DFT results

Compound & Case & Functional & Remark & CBM depth below vacuum [eV] \\
\hline
ordered BiBr₁.₅I₁.₅ & two-dimensional structure, +4.8% uniaxial strain in its plane, at right angles to a shortest lattice vector & DFT-r2SCAN & doubtful & 4.13 \\
ScTeCl & two-dimensional structure, on the lattice of GaTeCl & DFT-PBE & - & 5.17 \\
Sb₂Se₃ & two-dimensional structure & DFT-PBE & - & 4.45 \\
InS & two-dimensional structure & PBE0@PBE & - & 4.11 \\
MoSe2 & sheet & DFT-PBEsol & - & 3.79 \\
Hf₂N₂ClBr & two-dimensional structure & DFT-PBE & doubtful & 4.17 \\
GeBiSbTe₄ & two-dimensional structure & AM05 & doubtful & 4.69 \\
Ga2SbPSe6 & sheet & DFT-HSE06 & doubtful & 4.23 \\
SnGeO4 & sheet & DFT-PBEsol & - & 5.48 \\
BiSbS₃ & two-dimensional structure & DFT-PBEsol & - & 4.91 \\
GaGeTe & two-dimensional structure & HSE06+D3(BJ) & - & 3.99 \\
Bi₂S₃ & two-dimensional structure & SCAN & - & 5.30 \\
NbOBrI & two-dimensional structure, +3% biaxial strain in its plane & HSE06@PBE & - & 3.55 \\
YCl₃ & two-dimensional structure & DFT-PBE & - & 3.26 \\
As₄Se₄BrClI₂ & two-dimensional structure, +2.25% uniaxial strain along a shortest lattice vector & HSEsol & doubtful: the k-points may have missed a band edge, or a crossing of bands & 4.11 \\
GeO & two-dimensional structure & DFT-PBE & - & 3.24 \\
CdF₂ & two-dimensional structure, +1% biaxial strain in its plane & DFT-PBE & - & 4.89 \\
PbP & two-dimensional structure & DFT-PBEsol & - & 4.69 \\
VSe₂ & two-dimensional structure & DFT-HSE06 & - & 5.24 \\
MoSeTe & two-dimensional structure & rSCAN & doubtful & 4.94 \\
Cu2WS4 & sheet, +4% uniaxial strain in its plane, at right angles to a shortest lattice vector, other dimensions held & PW91+U & - & 4.34 \\
ZrPtS₄ & two-dimensional structure & revPBE & - & 5.15 \\
Sn₃Ge₅S₄Se₄ & two-dimensional structure & DFT-HSE06 & doubtful & 3.77 \\
ScGeBiTe₄ & two-dimensional structure & DFT-HSE06 & doubtful & 4.83 \\